DFT results

Within PBE+D3, Sn2Li2C3 (R3m, #160) (+0.8% biaxial strain in the (0001) plane) is found to have a DOS near E_F (about ±0.2 eV) of 0.338 states/eV per atom.
TaNbSrKO6 (F-43m, #216) was studied in DFT-PBEsol, where its DOS near E_F (about ±0.2 eV) equals 0.167 states/eV per atom.
CoMgPt2O4 (P2/m, #10) was studied in PBE+rVV10L (remark: doubtful: the average over energy may be far from the value at the Fermi level itself, and can even change the other way), where its DOS near E_F (about ±0.2 eV) equals 0.595 states/eV per atom.
WNbSe3Te (P3m1, #156) (+1.5% biaxial strain in the (0001) plane) was studied in DFT (LDA), where its DOS near E_F (about ±0.2 eV) equals 0.590 states/eV per atom.
Bi4Sn (I4/mmm) was studied in DFT-PBE (remark: doubtful: the k-mesh, or the interpolation on it, may be too coarse), where its DOS near E_F (about ±0.2 eV) equals 0.615 states/eV per atom.
Mo2NbTiN4 (Cm, #8) was studied in DFT-PBE, where its DOS near E_F (about ±0.2 eV) equals 0.473 states/eV per atom.
Within DFT-PBE, TaW (P21/m, #11) is found to have a DOS near E_F (about ±0.2 eV) of 0.740 states/eV per atom and an average electron speed at the Fermi level of 5.648 10⁵ m/s.
CuCoAl2 (P4/mmm, #123) (+1.6% uniaxial strain along [110]) was studied in DFT-PBE, where its DOS near E_F (about ±0.2 eV) equals 0.516 states/eV per atom and its average electron speed at the Fermi level equals 4.245 10⁵ m/s.
ZrAgTeSe (R3m) (at 6 GPa) was studied in DFT-PBEsol, where its DOS near E_F (about ±0.2 eV) equals 0.571 states/eV per atom and its average electron speed at the Fermi level equals 4.383 10⁵ m/s.
Within DFT-r2SCAN, ZrTa2HfSi4 (Pmm2, #25) (+3% biaxial strain in the (001) plane, other dimensions held) is found to have a DOS near E_F (about ±0.2 eV) of 0.400 states/eV per atom, a strain energy E_s of 32.60 meV atom⁻¹ and an average in-plane stress (tensile positive) of 9.638 GPa.
Within DFT-PBE, MoWO6 (P4/mmm, #123) (at 7.5 GPa) (remark: doubtful) is found to have a DOS near E_F (about ±0.2 eV) of 0.063 states/eV per atom.
WRb2Cl6 (Fm-3m, #225) was studied in DFT-PBEsol, where its DOS near E_F (about ±0.2 eV) equals 1.149 states/eV per atom.
Within DFT-r2SCAN, Nb2Ta3C5 (C2/m, #12) (+2% uniaxial strain along [010], other dimensions held) is found to have a DOS near E_F (about ±0.2 eV) of 0.324 states/eV per atom, a strain energy E_s of 8.095 meV atom⁻¹ and a uniaxial stress (tension positive) of 11.46 GPa.
Within rev-vdW-DF2, HfTi2NbN4 (P2/m) is found to have a DOS near E_F (about ±0.2 eV) of 0.428 states/eV per atom.
Within WC, Ni4YLuSi4 (C2/m, #12) (+1.5% biaxial strain in the (001) plane) is found to have a DOS near E_F (about ±0.2 eV) of 0.628 states/eV per atom.
Within DFT (LDA), a two-dimensional structure of ReSSe (on the lattice of VSSe) is found to have a DOS near E_F (about ±0.2 eV) of 0.304 states/eV per atom.
Within DFT (LDA), Ni3Pd (Cmmm, #65) is found to have a DOS near E_F (about ±0.2 eV) of 1.684 states/eV per atom, an average electron speed at the Fermi level of 2.387 10⁵ m/s, a spin polarization near the Fermi level of -78.94 % and a max. atomic spin moment m_s of 0.715 μB.
Within DFT-PBE, Sn4Cd4CuAu (C2, #5) is found to have a DOS near E_F (about ±0.2 eV) of 0.452 states/eV per atom.
CoRh (R-3m, #166) (at 4.5 GPa) was studied in rSCAN, where its DOS near E_F (about ±0.2 eV) equals 1.053 states/eV per atom, its average electron speed at the Fermi level equals 4.173 10⁵ m/s, its spin polarization near the Fermi level equals -60.23 % and its max. atomic spin moment m_s equals 2.088 μB.
AlInNSb (R3m, #160) (+2% biaxial strain in the (0001) plane) was studied in DFT-PBE, where its DOS near E_F (about ±0.2 eV) equals 0.215 states/eV per atom.
Within DFT-r2SCAN, hcp titanium (+0.5% uniaxial strain along [1-100]) is found to have a DOS near E_F (about ±0.2 eV) of 0.906 states/eV per atom, a strain energy E_s of 0.187 meV atom⁻¹ and a uniaxial stress (tension positive) of 0.729 GPa.
Ni2CoHf2Si4 (Imm2, #44) (at 12 GPa) was studied in DFT-r2SCAN, where its DOS near E_F (about ±0.2 eV) equals 0.404 states/eV per atom.
Within DFT-PBE, carborundum (SiC) (P-6m2, #187) (started as WC type) is found to have a DOS near E_F (about ±0.2 eV) of 0.293 states/eV per atom and an average electron speed at the Fermi level of 10.63 10⁵ m/s.
Within TPSS, Sn2CSi (Pmm2, #25) is found to have a DOS near E_F (about ±0.2 eV) of 0.309 states/eV per atom and an average electron speed at the Fermi level of 7.546 10⁵ m/s.